{"compound": "Li2Bi(CO3)(PO4)", "space_group": "P2_1", "method": "r²SCAN", "electron effective mass [m_e]": 6.70}
{"compound": "YAgSnS4", "space_group": "Imma", "method": "r²SCAN", "electron effective mass [m_e]": 0.21}